- ordered Ga₀.₇₅Al₀.₂₅N [P3m1, no. 156], -1.2% biaxial strain in the (10-10) plane: PBE+D3(BJ) calculated band gap Eg 2.5 eV; vs measured: Ga0.75Al0.25N (alloy): optical gap = 4.2 eV (film, nanostructure, 10 K, approximate absorption edge, waveguide layer in GaN quantum dot heterostructure, photoluminescence excitation)